| Crystal | Space group | Case | Method | Result |
|---|---|---|---|---|
| anatase titanium(IV) oxide | I41/amd, #141 | Cr replacing Ti, charge state -1, S = 3/2, approximately D2d symmetry | r2SCAN on HSE06 geometries | total spin-up minus spin-down population of the Cr atoms 2.72 electrons; total spin-up minus spin-down population of the O atoms 0.13 electrons; total spin-up minus spin-down population of the Ti atoms 0.15 electrons |
| monoclinic ZrO2 | P21/c | Cr on Zr's site, charge -1, spin 3/2, about C1 symmetry | r2SCAN on HSE06 geometries | total spin-up minus spin-down population of the Cr atoms 2.85 electrons; total spin-up minus spin-down population of the O atoms 0.12 electrons; total spin-up minus spin-down population of the Zr atoms 0.04 electrons |